Pt4CoAl3 (P3m1, no. 156), cell parameters taken from Rh4CoAl3
functional: r2SCAN
total magnetic moment per atom: 0.19 μB/atom

ordered GaSe0.5S0.5, nanosheet, +4% equibiaxial in-plane strain
functional: CHGNet 0.3.0 (machine-learned potential)
lowest zone-centre optic mode frequency (negative when imaginary): -37.38 cm⁻¹